DFT results

At the PBEsol level, Ga1 Pt1 Ta1 in P6₃/mmc, No. 194 shows an E_form of -0.54 eV per atom.

According to rVV10, Hf3 S5 Se1 in Cm, No. 8 has an E_form of -1.63 eV per atom.

According to MS0, Mg3Cd2O5 in R-3m has an E_form of -2.12 eV per atom.

According to PBEsol, Ag1 F8 La2 in C2/m, No. 12 has an E_form of -3.23 eV per atom.

At the r²SCAN level, Ba1 N2 Ti1 in P4/nmm, No. 129 shows an E_form of -1.57 eV per atom.

According to vdW-DF3-opt1, Al1 P3 Si1 Sr1 in P2₁, No. 4 (remark: doubtful: it includes the strain energy of another functional's geometry) has an E_form of -0.63 eV per atom.

According to PBEsol, TaVIr10 in C2/m (remark: doubtful: it relaxed to a cell whose proportions differ from the given one's by over 8%) has an E_form of -0.36 eV per atom.

According to HSE06, La2 O2 Sr2 Te3 in C2/m, No. 12 has an E_form of -2.42 eV per atom.

At the r²SCAN level, Ag1 Ge1 Sb1 in F-43m, No. 216 shows an E_form of 0.27 eV per atom.

At the PET-OMat-S (machine-learned potential) level, In3 S2 Se2 in C2/m, No. 12 shows an E_form of -0.50 eV per atom.

According to PBEsol, Ga2AlAsSb2 in P3m1 has an E_form of -0.16 eV per atom.

At the MACE-MPA-0 (machine-learned potential) level, Al1 As1 Ga3 Sb3 in Cm, No. 8 shows an E_form of -0.21 eV per atom.